Computed values

Crystal & Case & Method & Remark & Principal ¹⁷O hyperfine value (smallest in size) [MHz] & Principal ¹⁷O hyperfine value (middle in size) [MHz] & Principal ¹⁷O hyperfine value (largest in size) [MHz] & Core-polarization part of the isotropic ¹⁷O hyperfine coupling [MHz] \\
\hline
monoclinic HfO$_2$ & Ta substitutional on Hf paired with a H interstitial, charge +1, spin 1/2, about C1 symmetry, nucleus: O with 1 Ta at 2.09 Å and 3 Hf at 2.15 to 2.26 Å, 2.09 Å from the atom with the most spin & HSE06 & this charge is never the stable one & 5.70 & 7.76 & -14.9 & 3.94 \\